Calculated properties

BaMg₂MnH₈ in P4₂/mmc by DFT (r2SCAN) → calculated least direct gap 0.81 eV